Simulation summary

monoclinic ZrO2 (space group P21/c), pair made of a substitutional Cl impurity at the O site and a substitutional Ga impurity at the Zr site, charge -1, spin 1/2, on the O site with 3 Zr at a mean 2.09 Å, about C1 symmetry, nucleus: Zr with 7 O at 2.03 to 2.32 Å, 3.97 Å from the atom with the most spin by HSE (remark: hardly checked against measurements for such a metal; this charge is never the stable one; the orbital term is left out, and may be large; the isotropic part lacks core polarization) -> axial ⁹¹Zr hyperfine coupling b (A∥ = a + 2b) 0.77 MHz
HfZrO4 (space group Pc), Ga on Hf's site next to W on Hf's site, polar orthorhombic phase, Hf and Zr in alternate (001) planes, charge -1, spin 1, about C1 symmetry, nucleus: Zr with 7 O at 2.08 to 2.29 Å, 3.38 Å from the atom with the most spin by r²SCAN on HSE06 geometries (remark: hardly checked against measurements for such a metal; the isotropic part lacks core polarization; in a test radical the isotropic part was over 25% off the all-electron value) -> axial ⁹¹Zr hyperfine coupling b (A∥ = a + 2b) -0.48 MHz